When C on Si's site next to a vacancy of N in β-Si3N4 (P63/m) (charge +3, Cs symmetry) is calculated with r2SCAN meta-GGA, the mean C–N distance (defect C to 3 N neighbours) is 1.393 Å and the total magnetic moment (spin contribution) is 0 Bohr magnetons.
We ran r2SCAN meta-GGA on a C-for-Al substitution in wurtzite aluminum nitride (P6_3mc) (Cs-symmetric defect, net charge -1) and found that its mean C–N distance (defect C to 3 N neighbours) is 1.594 Å and its total magnetic moment (spin contribution) is 0 Bohr magnetons.